Crystal	Space group	Case	Theory	Remark	⁹¹Zr anisotropic hyperfine coupling constant b (A∥ = a + 2b) [MHz]
monoclinic ZrO2	P21/c	La on Zr's site next to Ta on Zr's site, charge +1, spin 1/2, about C1 symmetry, nucleus: Zr with 7 O at 2.01 to 2.71 Å, 2.71 Å from the atom with the most spin	PBEsol on HSE06 geometries	hardly checked against measurements for such a metal; a lower, rearranged state exists; the isotropic part lacks core polarization	0.33
ordered Hf0.5Zr0.5O2	Pc	C on the O site neighboring C on the O site (CO–CO), polar orthorhombic phase, Hf and Zr in alternate (001) planes, charge +1, spin 1/2, on the O site with 2 Hf and 2 Zr at a mean 2.19 Å and the O site with 2 Hf and 2 Zr at a mean 2.19 Å, about C1 symmetry, nucleus: Zr with 6 O at 1.97 to 2.43 Å and 2 C at 2.28 to 2.32 Å, 2.28 Å from the atom with the most spin	PBEsol on HSE06 geometries	hardly checked against measurements for such a metal; this charge is never the stable one; the orbital term is left out, and may be large; the isotropic part lacks core polarization	-6.18